Computed values

With r2SCAN+rVV10, we obtain for KC6HO4Cl2·2H2O (space group #14) a stiffness coefficient c46 of 2.4 GPa.